{"compound": "SiO2 on Si(110)", "system": "Si dangling bond (backed by three Si, a centre of the Pb family) with added OH near the interface, 0.8 Å into the Si from interface 2", "method": "HSE06", "remark": "one site in one model; shallow levels aren't counted; a lower structure may be missing", "stable defect charge state q from VBM to CBM of Si [e]": 0.00}
{"compound": "a Si dangling bond (backed by two Si and one O) with added NH2 near the interface of HfO2 on Si(001)", "system": "0.6 Å into the Si from interface 2, the lower (001) face of Si against HfO2", "method": "r2SCAN", "remark": "one site in one model; shallow levels aren't counted; a lower structure may be missing; the passivant also bonds to other atoms; its depth differs with its charge", "stable defect charge state q from VBM to CBM of Si [e]": 0.00}